Calculated properties

With r2SCAN with spin–orbit coupling, we obtain for C10H14N3O8P (space group P-1) a hole-band spin splitting of 0.00 meV, a valence-band spin-splitting coefficient α of 0.00 eV Å, a conduction band spin-splitting energy of 0.00 meV and a spin-splitting parameter α of the conduction band of 0.00 eV Å.